GGA-PBE gives a neutral O vacancy in rutile GeO2 (P42/mnm) (24-atom cell, Ge-rich) (remark: doubtful: it includes the strain energy of another functional's geometry) a formation energy of 2.00 eV.

GGA-PBEsol gives a neutral native magnesium interstitial ($\mathrm{Mg_{i}}$) in MgGaAlSe$_4$ (I-4) (35-atom cell, from the pure elements) a formation energy of 1.22 eV.

MACE-MPA-0+D3(BJ) (machine-learned potential) predicts that a neutral Al-on-Sb antisite (next to 3 Al and 1 Ga) in Ga2AlSb3 (P3m1) (24-atom cell, from the pure elements) has a formation energy of 1.62 eV.

MACE-MPA-0 (machine-learned potential) predicts that a neutral Al vacancy (site 5 of 8) in Al8P3As5 (Cm) (32-atom cell, from the pure elements) has a formation energy of 3.82 eV.

GGA-PBE predicts that a neutral iridium antisite on the nickel site ($\mathrm{Ir_{Ni}}$) (site 2 of 3) in Ni$_3$IrSi$_4$ (Pm) (32-atom cell, from the pure elements) (remark: doubtful: it includes the strain energy of another functional's geometry) has a formation energy of -0.20 eV.

LDA gives a neutral O vacancy (site 3 of 10) in Ta3NbO10 (Pm) (28-atom cell, from the pure elements) (remark: doubtful: it includes the strain energy of another functional's geometry) a formation energy of 6.51 eV.

PET-MAD-S 1.6 (machine-learned potential) predicts that a neutral vacant carbon site ($\mathrm{Va_{C}}$) (next to 1 Nb and 3 Si) in NbSiC$_2$ (P6$_3$mc) (32-atom cell, from the pure elements) has a formation energy of 2.38 eV.

GGA-PBE gives a neutral vacant germanium site ($\mathrm{Va_{Ge}}$) in MgGa$_2$GeN$_4$ (I-4) (40-atom cell, from the pure elements) (remark: doubtful: it includes the strain energy of another functional's geometry) a formation energy of 8.49 eV.

PET-OMat-S (machine-learned potential) gives a neutral Si-on-Ge antisite in Ge3Si3N8 (P-6) (28-atom cell, from the pure elements) a formation energy of -2.43 eV.

GGA-PBE gives a neutral aluminum antisite on the phosphorus site ($\mathrm{Al_{P}}$) (site 1 of 8) in Ga$_7$AlP$_8$ (P3m1) (48-atom cell, from the pure elements) (remark: doubtful: it includes the strain energy of another functional's geometry) a formation energy of 3.17 eV.

r²SCAN+rVV10 predicts that neutral hydrogen in an interstitial position ($\mathrm{H_{i}}$) in moncheite (platinum ditelluride) (27-atom cell, Te-rich) (remark: doubtful: it includes the strain energy of another functional's geometry) has a formation energy of 0.96 eV.

GGA-PBE predicts that a neutral native oxygen interstitial ($\mathrm{O_{i}}$) in ScInSiGeO$_7$ (P1) (33-atom cell, from the pure elements) has a formation energy of 1.56 eV.

PET-OMat-S+D3(BJ) (machine-learned potential) predicts that a neutral vacant scandium site ($\mathrm{Va_{Sc}}$) in YScAlN$_3$ (P3m1) (24-atom cell, from the pure elements) has a formation energy of 9.65 eV.

GGA-PBEsol gives a neutral Al vacancy (site 2 of 6) in GaAl6PAs6 (P1) (28-atom cell, from the pure elements) a formation energy of 4.12 eV.

GGA-PBEsol predicts that a neutral vacant aluminum site ($\mathrm{Va_{Al}}$) (site 5 of 6) in InAl$_3$N$_4$ (P3m1) (48-atom cell, from the pure elements) has a formation energy of 9.14 eV.

GGA-PBEsol gives a neutral vacant molybdenum site ($\mathrm{Va_{Mo}}$) (site 1 of 2) in TaWMo$_2$N$_4$ (P2/m) (32-atom cell, from the pure elements) a formation energy of 0.72 eV.

AM05 gives a neutral sodium antisite on the lithium site ($\mathrm{Na_{Li}}$) in NaLiNb$_2$O$_6$ (R3) (40-atom cell, from the pure elements) (remark: doubtful: it includes the strain energy of another functional's geometry) a formation energy of 0.61 eV.

rSCAN gives a neutral vacant zirconium site ($\mathrm{Va_{Zr}}$) in C49 zirconium disilicide (30-atom cell, Si-rich) (remark: doubtful: it includes the strain energy of another functional's geometry) a formation energy of 2.07 eV.

GGA-PBEsol predicts that a neutral vacant gallium site ($\mathrm{Va_{Ga}}$) in L12 LuGa$_3$ (32-atom cell, Ga-rich) (remark: doubtful) has a formation energy of 1.24 eV.

GGA-PBEsol predicts that a neutral vacant hydrogen site ($\mathrm{Va_{H}}$) in silver hydride (AgH) (P3m1) (36-atom cell, H-rich) has a formation energy of 0.16 eV.

SCAN predicts that a neutral native magnesium interstitial ($\mathrm{Mg_{i}}$) in Mg$_2$Hg$_2$ZnTe$_5$ (Cm) (30-atom cell, from the pure elements) (remark: doubtful: it includes the strain energy of another functional's geometry) has a formation energy of -0.51 eV.

r²SCAN+rVV10 gives a neutral chromium antisite on the calcium site ($\mathrm{Cr_{Ca}}$) in calcium chromate (CaCrO$_4$) (I4$_1$/amd) (36-atom cell, from the pure elements) (remark: doubtful: it includes the strain energy of another functional's geometry) a formation energy of 4.67 eV.

r²SCAN+D3(BJ) predicts that a neutral native sulfur interstitial ($\mathrm{S_{i}}$) in Mo$_2$SBr$_2$ (Cmcm) (30-atom cell, from the pure elements) has a formation energy of 1.06 eV.

PBE+D3 predicts that a neutral Rb vacancy in Rb2SnF6 (P-3) (27-atom cell, from the pure elements) (remark: doubtful: it includes the strain energy of another functional's geometry) has a formation energy of 7.39 eV.

GGA-PBE gives a neutral Mo-on-Te antisite (site 1 of 3) in WMoSeTe3 (P3m1) (24-atom cell, from the pure elements) (remark: doubtful: it includes the strain energy of another functional's geometry) a formation energy of 3.89 eV.

MACE-MPA-0 (machine-learned potential) gives a neutral Zr-on-Ti antisite in ZrTi3N4 (Pm-3m) (32-atom cell, from the pure elements) a formation energy of 0.12 eV.

PBE+D3(BJ) predicts that a neutral native tin interstitial ($\mathrm{Sn_{i}}$) in 2H-tin disulfide (27-atom cell, S-rich) has a formation energy of 2.99 eV.

PET-OMat-S (machine-learned potential) predicts that a neutral vacant aluminum site ($\mathrm{Va_{Al}}$) in AgCoAl (I4mm) (27-atom cell, from the pure elements) has a formation energy of 2.19 eV.

GGA-PBEsol predicts that a neutral vacant magnesium site ($\mathrm{Va_{Mg}}$) (site 1 of 3) in Mg$_5$ZnO$_6$ (Cmmm) (24-atom cell, from the pure elements) has a formation energy of 7.85 eV.

AM05 gives neutral carbon in an interstitial position ($\mathrm{C_{i}}$) in EuGe2-type calcium disilicide (27-atom cell, Ca-rich) (remark: doubtful: it includes the strain energy of another functional's geometry) a formation energy of 1.88 eV.

GGA-PBEsol gives a neutral aluminum antisite on the scandium site ($\mathrm{Al_{Sc}}$) (site 1 of 2) in Sc$_3$Al$_2$N$_5$ (C2/m) (30-atom cell, from the pure elements) a formation energy of 1.65 eV.

GGA-PBEsol predicts that a neutral carbon antisite on the molybdenum site ($\mathrm{C_{Mo}}$) in MoSiC$_2$ (R3m) (28-atom cell, from the pure elements) has a formation energy of 2.02 eV.